Computed values

L12 Ag3Au [Pm-3m] was studied in WC, where its lowest optical phonon at the zone centre (negative if imaginary) equals 112.9 cm⁻¹.
Within CHGNet 0.3.0 (machine-learned potential), CuPt-ordered Ga0.5Al0.5As (-1.5% uniaxial strain along [0001]) is found to have a lowest optical phonon at the zone centre (negative if imaginary) of 23.89 cm⁻¹.
Ti3Cu [Pm-3n] was studied in DFT-PBEsol, where its lowest optical phonon at the zone centre (negative if imaginary) equals 131.1 cm⁻¹.
2H-GaP was studied in DFT-PBE, where its lowest optical phonon at the zone centre (negative if imaginary) equals 74.76 cm⁻¹.
Within SevenNet-l3i5 (machine-learned potential), orthorhombic PtAg4 [Immm] is found to have a lowest optical phonon at the zone centre (negative if imaginary) of 51.87 cm⁻¹.
trigonal InGaPAs [P3m1] (-3% uniaxial strain along [0001]) was studied in PBE+D3(BJ), where its lowest optical phonon at the zone centre (negative if imaginary) equals 45.31 cm⁻¹.
Within SevenNet-0 (machine-learned potential), trigonal Hg2PI [P3m1] is found to have a lowest optical phonon at the zone centre (negative if imaginary) of -54.24 cm⁻¹.
cubic Sn7C [P-43m] (-4.5% biaxial strain in the (001) plane, other dimensions held) was studied in GFN1-xTB (tight binding), where its lowest optical phonon at the zone centre (negative if imaginary) equals -94.85 cm⁻¹.
Within TPSS, RuAl2 [I4/mmm] (at 10 GPa) is found to have a lowest optical phonon at the zone centre (negative if imaginary) of 285.6 cm⁻¹.
Within DFT (LDA), NiAs-type TiS (+2.25% biaxial strain in the (0001) plane) is found to have a lowest optical phonon at the zone centre (negative if imaginary) of 255.3 cm⁻¹.
Mo3SiC4 [P-43m] was studied in SevenNet-l3i5 (machine-learned potential), where its lowest optical phonon at the zone centre (negative if imaginary) equals 92.60 cm⁻¹.
Within DFT-PBE, AgWO3 [Pm-3m] is found to have a lowest optical phonon at the zone centre (negative if imaginary) of 93.24 cm⁻¹.